DFT results

Formula; Space group; Case; Functional; avg. NN distance rNN [Å]; Mean distance between the magnesium site and the 6 closest atoms [Å]
MgSO4; Pmn21; on the lattice of CdSO4; DFT (r2SCAN); 1.589; 2.223